Calculated properties

At the r2SCAN level, Ir3Pd (I4/mmm) shows an ε2 at 3 eV excluding the intraband (Drude) term of 17 and an ε2 at 5 eV excluding the intraband (Drude) term of 4.9.